Crystal, System, Theory, Remark, Result
surface-hydroxylated (0001) α-Al2O3 (areal density of bridging OH = 15.3 nm⁻²), "Al atom (in C4H13AlN; bonded to 2 H and N, and to 2 O of the surface) of the adsorbed product of the step O-H* + AlH3(NEtMe2) → O-AlH2(NEtMe2)* + H2, θ = 0.73 nm⁻²", HSE06 ΔSCF on r²SCAN+rVV10 geometries, not checked against measurements; the product may have lower forms, core-level Al 2p3/2 binding-energy shift (relative to Al bonded to 3 H and N in gaseous AlH3(NEtMe2)) -1.08 eV
Pt(111) (clean surface), "Al atom (bonded to 9 Pt of the surface) of the adsorbed product of the step AlMe2* → AlMe* + Me* (earlier: AlMe3 monomer dissociates at its bond to Me), θ = 0.94 nm⁻²", PBEsol ΔSCF on r²SCAN+rVV10 geometries, "not checked against measurements; one Me had left the Al atom beforehand, which the equation doesn't show; the program warned about the relaxation's electronic state; the product may have lower forms", "core-level Al 2p3/2 binding-energy shift (relative to Al bonded to 3 C in gaseous AlMe3, after adding the adsorbate-free surface's work function) -0.72 eV"
"AlN(10-10), with one F on each top Al and one H on each top N", "surface Al atom (bonded to 3 N, and to Cl of the adsorbate; 1.5 Å below the adsorbate-free surface's top heavy atom) beside reacted SiH2Cl2 (split into ClFH2Si (with F from the slab, with no bond to the surface) and Cl (on Al)), θ = 1.08 nm⁻²", r²SCAN ΔSCF on r²SCAN+rVV10 geometries, "its lab check passed, but had no case like this; other products may be lower", core-level Al 2p3/2 binding-energy shift (relative to the substrate's own line) 0.35 eV; initial-state part of the Al 2p3/2 shift (relative to the substrate's own line) 0.16 eV; final-state (screening) part of the Al 2p3/2 shift (relative to the substrate's own line) 0.19 eV